Calculations on the 119Sn Mössbauer spectrum of NdNi5Sn (space group P63/mmc) with DFT (r2SCAN) yield a tin isomer shift referenced to SnO2 or CaSnO3 of 1.58 mm/s, a Mössbauer quadrupole splitting of tin of 0.90 mm/s, an electric field gradient (EFG) Vzz at tin nuclei of -10.8 ×10²¹ V/m² and a tin electric field gradient (EFG) asymmetry parameter of 0.00. Calculations on tetragonal TiW4Si10 (space group #139) with DFT (r2SCAN) yield a real relative permittivity (n² − k²) at 633 nm of 18 and an imaginary permittivity ε″ at 633 nm of 13. Calculations on triclinic Mg2HfVO6 (space group #1) with r2SCAN+U yield a ΔEf of -3.09 eV atom⁻¹. Calculations on monoclinic HfTi2NbC4 (space group #10) with DFT (r2SCAN) yield a 5d orbital population per Hf atom (occupied states) of 2.9, a 3d orbital population per Ti atom (occupied states) of 2.7, an occupied Ti 3d band centre relative to EF of -3.44 eV, a 4d orbital population per Nb atom (occupied states) of 3.8, a 2p orbital population per C atom (occupied states) of 3.3 and an occupied C 2p band centre relative to EF of -3.60 eV. With r2SCAN+rVV10, we obtain for EuIBr (space group Pnma) a bulk/shear modulus ratio of 2.10, a P-wave velocity VP of 3.02 km s⁻¹, a shear wave velocity of 1.63 km s⁻¹, an average sound speed v_avg of 1.82 km s⁻¹, a θ_Debye of 171 K and a κL,min of 0.35 W m-1 K-1. Calculations on monoclinic NiRuP4 (space group #10) with DFT (r2SCAN) yield a Ru quadrupolar coupling magnitude of 191 MHz and a frequency of the uppermost Ru NQR line of 53.1 MHz. Calculations on cubic Cu3AsO4 (space group #215) with DFT (r2SCAN) yield an unscreened intraband plasma energy of 1.51 eV, an energy of the lowest plasmon mode of 14.78 eV, a solar absorptance at zero transmittance of 80 %, a daylight transmittance of a 10 nm film of 71 % and an interband ε2 averaged over 800–2500 nm of 4.7. With r2SCAN+rVV10, we obtain for trigonal NaAgTiBr6 (space group #149) a calculated lowest direct bandgap of 1.05 eV. Calculations on C16H28Co2N2O22P4 (space group P-1) with r2SCAN+rVV10 yield a 2p orbital population per N atom (occupied states) of 3.0, a barycentre of the filled part of the N 2p band referenced to the valence band edge Ev of -7.71 eV, a 1s orbital population per H atom (occupied states) of 0.5, a barycentre of the filled part of the H 1s band referenced to the valence band edge Ev of -7.93 eV, a 3d orbital population per Co atom (occupied states) of 7.2 and a barycentre of the filled part of the Co 3d band referenced to the valence band edge Ev of -1.79 eV. With DFT (r2SCAN), we obtain for 99Ru Mössbauer spectroscopy of cubic VMn2Ru (space group #216) a ruthenium isomer shift referenced to metallic ruthenium of 0.04 mm/s and an e²qQ for Ru of 0.00 mm/s. Calculations on tetragonal Sc4Pb2N (space group #139) with DFT (r2SCAN) yield a DOS at EF of 0.65 per eV per atom. Calculations on C13H15NO2 (space group P-1) with r2SCAN+rVV10 yield a C44 of 9.4 GPa, a C55 of 7.4 GPa, a C66 of 8.2 GPa, a C14 of 1.2 GPa, a C15 of 2.8 GPa and a C16 of 2.2 GPa.